DFT results

Experiment gives ZrO2 (phase not stated) a band gap of 5.8 eV (gate oxide). At the r2SCAN level, ferroelectric orthorhombic ZrO2 shows a calculated band gap of 4.33 eV.
According to PBEsol, the (11-20) surface of InGaPSb in R3m (8.4 Å film) has a calculated band gap of 0.83 eV.